- Hf2ZrTiSe8 (space group P2), nanosheet, number of layers: 1: DFT-LDA CBM depth below vacuum 5.56 eV
- K2Mg2Si2O7 (space group P-31m), (10-10) surface plane, 4.4-Å-thick slab: r2SCAN meta-GGA CBM depth below vacuum 0.83 eV
- TiVO4 (space group C2/m), (001) surface plane, 12.3-Å-thick slab: r2SCAN meta-GGA CBM depth below vacuum 5.83 eV
- In4GaN5 (space group Imm2), (100) surface plane, 5.2-Å-thick slab: DFT (PBEsol) CBM depth below vacuum 4.62 eV
- Sr2ZnO2I2 (space group I4/mmm), sheet, 2 layers: HISS+SOC CBM depth below vacuum 2.85 eV
- RbK2P (space group Fm-3m), (110) surface plane, 14.0-Å-thick slab: HSE06 hybrid DFT CBM depth below vacuum 1.91 eV
- BaTiV2O8 (space group P-3m1), (10-10) surface, 9.5 Å film: r2SCAN+D3(BJ) CBM depth below vacuum 4.84 eV
- BeZn2Te3 (space group P3m1), (11-20) surface plane, 6.3-Å-thick slab: DFT (PBEsol) CBM depth below vacuum 3.98 eV
- In3GaAl2N6 (space group C2), (100) surface, 5.0 Å film: DFT (PBEsol) CBM depth below vacuum 4.39 eV
- ScNbCo2Sb2 (space group Pmn2_1), (110) surface plane, 11.3-Å-thick slab: SOGGA CBM depth below vacuum 3.79 eV
- W2SnS4Se2, nanosheet: DFT (PBEsol) (remark: doubtful) CBM depth below vacuum 5.11 eV
- CsBH4 (space group F-43m), (001) surface plane, 3.6-Å-thick slab: r2SCAN+D3(BJ) CBM depth below vacuum 0.56 eV
- MgHg2Te3 (space group Cc), (010) surface, 20.6 Å film: PBEsol+D3(BJ) CBM depth below vacuum 4.28 eV
- InGa4P4As (space group R3m), (11-20) surface plane, 5.9-Å-thick slab: DFT (PBEsol) CBM depth below vacuum 4.94 eV
- K2NaNbSe4 (space group I-42m), (100) surface plane, 8.0-Å-thick slab: HISS (remark: doubtful: the cells may differ in a second way, such as a distortion that only some of them made, so their differences needn't come from the stated change) CBM depth below vacuum 3.65 eV
- GaAl2N3, slab model of the (010) surface, film thickness ~14 Å, {110}-oriented with respect to the parent cubic axes, In in place of the outermost Al: HSEsol CBM depth below vacuum 3.41 eV
- KMnCl3 (space group P4/mbm), (100) surface plane, 10.3-Å-thick slab: r2SCAN meta-GGA (remark: not the ground state) CBM depth below vacuum 3.56 eV
- CoFCl (space group P2_1/m), nanosheet, thickness of 2 layers: sX-LDA CBM depth below vacuum 2.73 eV
- alpha-PbO2, (010) surface plane, 8.9-Å-thick slab: DFT-LDA CBM depth below vacuum 7.08 eV
- InGa2B2P5 (space group R3m), (11-20) surface plane, 3.6-Å-thick slab: DFT-LDA CBM depth below vacuum 4.18 eV
- BaN6 (space group P2_1/m), (010) surface plane, 4.3-Å-thick slab: DFT-LDA CBM depth below vacuum 2.43 eV
- Ca2SnTe3 (space group P-3m1), (11-20) surface plane, 4.5-Å-thick slab: HSE06 hybrid DFT CBM depth below vacuum 2.52 eV
- Hf2Zr3S7Se3, Ti_Hf center (next to 2 S and 4 Se) in a sheet, 1 out of 4: HSE06 hybrid DFT CBM depth below vacuum 5.07 eV
- Fr2PtH2 (space group I4/mmm), (100) surface plane, 8.8-Å-thick slab: DFT (PBEsol) CBM depth below vacuum 1.66 eV